Computed values

amorphous indium gallium oxide with an atomic In:Ga ratio of 1:1, O atom (bonded to 2 In and 1 Ga at 1.91 to 2.12 Å) (the higher in coupling of 2 such), defect-free, quenched sample 8 by DFT-r2SCAN (remark: such values missed their lab check; a learned potential made the glass; the sign means little, as η is near 1) => quadrupole coupling C_Q of ¹⁷O 3.91 MHz, field-gradient asymmetry η 0.93
amorphous oxide with a metal composition of In:Ga:Zn = 3:1:1, O atom (bonded to 4 In; 3.21 Å from the defect) at an O vacancy (charge 0; the missing O was bonded to 4 In; nearest metals In at 1.9 Å, In at 2.3 Å, In at 2.6 Å, In at 2.6 Å and In at 2.8 Å) by LAK on r2SCAN geometries (remark: such values missed their lab check; a learned potential made the glass; it may ionize in a larger cell) => quadrupole coupling C_Q of ¹⁷O 2.87 MHz
amorphous indium gallium oxide with an atomic In:Ga ratio of 1:5, O atom (bonded to 3 Ga at 1.87 to 1.88 Å), defect-free, quenched sample 3 by DFT-r2SCAN (remark: such values missed their lab check; a learned potential made the glass) => quadrupole coupling C_Q of ¹⁷O 6.12 MHz, field-gradient asymmetry η 0.36
amorphous gallium zinc oxide with an atomic Ga:Zn ratio of 2:1, O atom (bonded to 2 Ga and 1 Zn; 2.90 Å from the defect) at interstitial H (charge -1; as H on metal; nearest metals Ga at 1.5 Å, Zn at 2.2 Å, Ga at 2.7 Å, Ga at 3.2 Å and Zn at 3.7 Å) by DFT-r2SCAN (remark: such values missed their lab check; a learned potential made the glass; usually not the lowest form at this charge) => quadrupole coupling C_Q of ¹⁷O 4.71 MHz, field-gradient asymmetry η 0.54
amorphous In-Ga-Zn oxide (In:Ga:Zn = 2:1:1), O atom (bonded to 4 In; 3.32 Å from the defect) at two interstitial H from a split H2 (charge 0; as one H on metal and a hydroxyl; the metals nearest to either H are In at 1.7 Å, Zn at 2.5 Å, Ga at 2.6 Å, In at 2.6 Å and Ga at 3.0 Å) by HSE06 on r2SCAN geometries (remark: such values missed their lab check; a learned potential made the glass; the structure isn't a minimum in HSE06) => quadrupole coupling C_Q of ¹⁷O 2.11 MHz
amorphous oxide with a metal composition of In:Ga:Zn = 2:3:1, O atom (bonded to 3 Ga; 3.55 Å from the defect) at an O vacancy holding one H (charge -1; as H on metal; the missing O was bonded to 1 In, 1 Ga and 1 Zn; nearest metals In at 1.8 Å, Zn at 2.1 Å, Ga at 2.3 Å, In at 3.2 Å and In at 3.3 Å) by HSE06 on r2SCAN geometries (remark: such values missed their lab check; a learned potential made the glass; it may ionize in a larger cell; metals trap two of the electrons, and in HSE06 such forms are almost never as stable as charge +1; includes a lasting rearrangement of the glass) => quadrupole coupling C_Q of ¹⁷O 5.97 MHz
amorphous gallium zinc oxide with an atomic Ga:Zn ratio of 1:5, O atom (bonded to 4 Zn; 3.70 Å from the defect) at an O vacancy holding two H (charge +2; as one H on metal and a hydroxyl; the missing O was bonded to 1 Ga and 3 Zn; nearest metals Ga at 1.7 Å, Zn at 2.1 Å, Zn at 2.1 Å, Zn at 2.3 Å and Zn at 3.4 Å) by LAK on r2SCAN geometries (remark: such values missed their lab check; a learned potential made the glass; the sign means little, as η is near 1) => quadrupole coupling C_Q of ¹⁷O 1.28 MHz
amorphous indium gallium oxide with an atomic In:Ga ratio of 2:1, O atom (bonded to 1 In and 2 Ga; 2.88 Å from the defect) at an O vacancy holding one H (charge +1; as H on metal; the missing O was bonded to 2 In and 2 Ga; nearest metals Ga at 1.8 Å, In at 2.2 Å, Ga at 2.3 Å, In at 2.4 Å and Ga at 3.4 Å) by DFT-r2SCAN (remark: such values missed their lab check; a learned potential made the glass; the structure isn't a minimum in HSE06; the sign means little, as η is near 1) => quadrupole coupling C_Q of ¹⁷O 5.08 MHz, field-gradient asymmetry η 0.92